DFT results

[TASK] tetragonal SrBe2N2 (I4/mcm), (100) surface, 5.6 Å thin film: ionization potential = 4.08 eV
[HSE] monoclinic SrAg2Te2 (C2/c), (010) surface, 8.8 Å thin film: ionization potential = 4.28 eV
[r²SCAN] monoclinic Pd2SeS3 (P21), (100) surface, 5.8 Å thin film: ionization potential = 5.52 eV
[HSE] lisiguangite (CuPtBiS3), (001) surface, 12.5 Å thin film: ionization potential = 5.58 eV
[HSE] plattnerite (lead dioxide), (110) surface, 14.1 Å thin film: ionization potential = 8.45 eV
[r2SCAN+D3(BJ)] CuP2BiSe6 (R-3), sheet, 1 layer (remark: doubtful): ionization potential = 5.96 eV
[HSE] monoclinic Ba3NF3 (P21/m), (010) surface, 6.0 Å thin film: ionization potential = 3.60 eV
[HSE] In4GaP4As (Imm2), (010) surface, 8.2 Å film: ionization potential = 5.53 eV
[r²SCAN] tetragonal CaCoF4 (I41/a), (001) surface, 5.5 Å thin film: ionization potential = 5.71 eV
[rev-vdW-DF2] SnGeSSe (P21/m), sheet, 1 layer: ionization potential = 4.95 eV
[SCAN+rVV10] diamond cubic tin, (311) surface, d_slab = 9.9 Å, hydrogen termination: ionization potential = 4.84 eV
[HISS] rock-salt SrS (Fm-3m), (110) surface, 8.4 Å film: ionization potential = 5.10 eV
[r²SCAN] tetragonal AgBiSTe (P4/nmm), (100) surface, 9.4 Å thin film: ionization potential = 5.39 eV
[HISS] LaInOSe2 (Aem2), (110) surface, 5.3 Å film: ionization potential = 6.27 eV
[HSEsol] monoclinic Mg3SeTe2 (Cc), (010) surface, 20.0 Å thin film: ionization potential = 6.33 eV
[HSE] monoclinic Ca2MnBr6 (C2/m), isolated sheet, 2 layers thick: ionization potential = 7.56 eV
[mBEEF] AgAuAl2O4 (P-6m2), (11-20) surface, 4.3 Å film: ionization potential = 4.65 eV
[HSE03+SOC] ScTaCo2Bi2 (Pmn21), (010) surface, 8.6 Å film: ionization potential = 4.26 eV
[HISS] orthorhombic Cd2Zn3S2Se3 (Imm2), (100) surface, 6.0 Å thin film: ionization potential = 6.44 eV
[LDA] monoclinic Mg2Sn2GeO8 (C2/m), (100) surface, 5.0 Å thin film: ionization potential = 7.14 eV
[HSE] hexagonal Ge5Si (P-62m), (10-10) surface, d_slab = 11.9 Å, hydrogen termination: ionization potential = 4.69 eV
[r2SCAN+rVV10] monoclinic SrGe2I6 (C2/m), isolated sheet, 2 layers thick: ionization potential = 6.29 eV
[HISS] orthorhombic Sc2SbBi (Pbcm), (100) surface, 8.3 Å thin film: ionization potential = 4.63 eV
[MS1] tetragonal sodium gallate (I-42d), (110) surface, 5.5 Å thin film: ionization potential = 5.57 eV